{"compound": "Ga2In2B2AsSb5", "space_group": "Pmm2", "system": "at 1.5 GPa", "method": "MS-PBEl", "near-Fermi-level density of states (DOS, window half-width ≈ 0.4 eV) [states/eV per atom]": 0.047}
{"compound": "AuCo4", "space_group": "I4/m, no. 87", "system": "in the ferromagnetic phase", "method": "r2SCAN", "near-Fermi-level density of states (DOS, window half-width ≈ 0.4 eV) [states/eV per atom]": 0.844, "spin polarisation of the electronic states near the Fermi level [%]": -70.25, "maximum atom-resolved spin moment [Bohr magnetons]": 1.986}
{"compound": "Fe9Y2Lu", "space_group": "R-3m, no. 166", "method": "r2SCAN", "near-Fermi-level density of states (DOS, window half-width ≈ 0.4 eV) [states/eV per atom]": 0.732, "spin polarisation of the electronic states near the Fermi level [%]": -49.46, "maximum atom-resolved spin moment [Bohr magnetons]": 2.467}
{"compound": "Pd12MnHf3", "space_group": "P4/mmm, no. 123", "system": "+4.5% shear deformation between [001] and [110]", "method": "r2SCAN", "near-Fermi-level density of states (DOS, window half-width ≈ 0.4 eV) [states/eV per atom]": 0.319, "spin polarisation of the electronic states near the Fermi level [%]": 4.70, "strain energy per atom [meV/atom]": 10.34, "tangential stress [GPa]": 4.722}
{"compound": "MnGeSe4", "space_group": "C2/m, no. 12", "system": "in the ferromagnetic phase", "method": "LDA", "near-Fermi-level density of states (DOS, window half-width ≈ 0.4 eV) [states/eV per atom]": 0.510, "spin polarisation of the electronic states near the Fermi level [%]": -11.94, "maximum atom-resolved spin moment [Bohr magnetons]": 2.636}
{"compound": "Zr3HfSi8", "space_group": "Cm, no. 8", "system": "ordered Cm structure", "method": "BEEF-vdW", "near-Fermi-level density of states (DOS, window half-width ≈ 0.4 eV) [states/eV per atom]": 0.276}
{"compound": "HfTa3Nb3C7", "space_group": "R3m", "system": "at 2.5 GPa", "method": "PBEsol", "near-Fermi-level density of states (DOS, window half-width ≈ 0.4 eV) [states/eV per atom]": 0.310}
{"compound": "SnCdPb2Te4", "space_group": "P-1, no. 2", "method": "LDA", "remark": "doubtful", "near-Fermi-level density of states (DOS, window half-width ≈ 0.4 eV) [states/eV per atom]": 0.198}
{"compound": "Zr2W2Se3Te5", "space_group": "P3m1, no. 156", "method": "optB88-vdW", "near-Fermi-level density of states (DOS, window half-width ≈ 0.4 eV) [states/eV per atom]": 0.417}
{"compound": "MoTa3N2", "space_group": "P3m1, no. 156", "method": "r2SCAN", "near-Fermi-level density of states (DOS, window half-width ≈ 0.4 eV) [states/eV per atom]": 0.505}
{"compound": "Ag3MnSe4", "space_group": "I-42m, no. 121", "system": "opposite spins on successive (001) layers", "method": "r2SCAN", "near-Fermi-level density of states (DOS, window half-width ≈ 0.4 eV) [states/eV per atom]": 0.462, "maximum atom-resolved spin moment [Bohr magnetons]": 3.031}
{"compound": "RhPd3La4", "space_group": "P-1, no. 2", "system": "P1 configuration, 50% heteroatomic pairs", "method": "mBEEF", "near-Fermi-level density of states (DOS, window half-width ≈ 0.4 eV) [states/eV per atom]": 0.686}
{"compound": "FeGe4O4", "space_group": "Ibam, no. 72", "method": "v2-sregTM", "near-Fermi-level density of states (DOS, window half-width ≈ 0.4 eV) [states/eV per atom]": 0.291}
{"compound": "Cd3Sn3Se5Te", "space_group": "P4mm, no. 99", "method": "HSE06", "near-Fermi-level density of states (DOS, window half-width ≈ 0.4 eV) [states/eV per atom]": 0.111}
{"compound": "Ni2NpGe2", "space_group": "P4/mmm, no. 123", "system": "uniaxially strained by +0.5% along [001]", "method": "LDA", "near-Fermi-level density of states (DOS, window half-width ≈ 0.4 eV) [states/eV per atom]": 1.892, "maximum atom-resolved spin moment [Bohr magnetons]": 3.391}
{"compound": "Sn2FeBa3O9", "space_group": "P-3m1, no. 164", "system": "uniaxially strained by -0.8% along [11-20]", "method": "PBEsol", "near-Fermi-level density of states (DOS, window half-width ≈ 0.4 eV) [states/eV per atom]": 0.172, "spin polarisation of the electronic states near the Fermi level [%]": 5.99, "maximum atom-resolved spin moment [Bohr magnetons]": 3.160, "strain energy per atom [meV/atom]": 0.593, "applied uniaxial stress (σ > 0 for tension) [GPa]": -1.610}
{"compound": "ZnNiCr2", "space_group": "P4/mmm, no. 123", "method": "HSE06", "near-Fermi-level density of states (DOS, window half-width ≈ 0.4 eV) [states/eV per atom]": 0.432, "maximum atom-resolved spin moment [Bohr magnetons]": 3.229}
{"compound": "Al7Ni3Pt2Co2", "space_group": "P4/mmm, no. 123", "system": "-2% (001) biaxial strain", "method": "HSE06", "near-Fermi-level density of states (DOS, window half-width ≈ 0.4 eV) [states/eV per atom]": 0.259, "strain energy per atom [meV/atom]": 7.245, "mean biaxial stress (tension positive) [GPa]": -5.183}
{"compound": "Ti2FeIr2PdZnGa", "space_group": "I212121", "system": "+2.4% uniaxial strain along [100]", "method": "r2SCAN", "near-Fermi-level density of states (DOS, window half-width ≈ 0.4 eV) [states/eV per atom]": 0.437, "spin polarisation of the electronic states near the Fermi level [%]": 2.52, "maximum atom-resolved spin moment [Bohr magnetons]": 1.499}
{"compound": "Al3B3Sb4As2", "space_group": "P3m1, no. 156", "system": "-2.4% (0001) biaxial strain", "method": "r2SCAN+SOC", "near-Fermi-level density of states (DOS, window half-width ≈ 0.4 eV) [states/eV per atom]": 0.135, "strain energy per atom [meV/atom]": 13.12, "mean biaxial stress (tension positive) [GPa]": -3.669}
{"compound": "Ni9CrSc2", "space_group": "P4/mmm, no. 123", "system": "+1.5% [001] uniaxial strain, lateral dimensions fixed", "method": "r2SCAN", "near-Fermi-level density of states (DOS, window half-width ≈ 0.4 eV) [states/eV per atom]": 0.830, "spin polarisation of the electronic states near the Fermi level [%]": 50.73, "maximum atom-resolved spin moment [Bohr magnetons]": 2.233}
{"compound": "In2SbAs", "space_group": "P-6m2", "method": "sX-LDA", "near-Fermi-level density of states (DOS, window half-width ≈ 0.4 eV) [states/eV per atom]": 0.395}
{"compound": "GaNi8Ge2", "space_group": "Immm, no. 71", "method": "PBEsol", "near-Fermi-level density of states (DOS, window half-width ≈ 0.4 eV) [states/eV per atom]": 0.755, "Voigt–Reuss–Hill shear modulus [GPa]": 72.63, "Hill Young's modulus E_H [GPa]": 193.6, "Hill-averaged Poisson ratio": 0.333, "polycrystalline longitudinal sound velocity [km s⁻¹]": 5.677, "S-wave velocity of the polycrystalline material [km s⁻¹]": 2.840}
{"compound": "Bi2SnHf6", "space_group": "P-6, no. 174", "method": "HSE06", "near-Fermi-level density of states (DOS, window half-width ≈ 0.4 eV) [states/eV per atom]": 0.429}